Computed values

When Ag2CdGeS4 [I-4] (+2.25% biaxial strain in the (001) plane, other dimensions held) is calculated with HSE06 (remark: without LO-TO splitting), the highest-frequency Γ mode without LO–TO splitting is 359 1/cm. We ran PET-OMat-S+D3(BJ) (machine-learned potential) on C6Si5Sn [P3m1] (remark: without LO-TO splitting) and found that its highest-frequency Γ mode without LO–TO splitting is 941 1/cm.